Task: estimate the DFT-r2SCAN result for Pb substituting for In (site 2 of 3) in In3GaAlSb5 [R3m] (1 in 12).
Answer: lattice constant a 4.540 Å, lattice constant c 55.66 Å, mean distance from the doped site to its 4 nearest neighbours 2.936 Å and change in volume per atom 1.032 %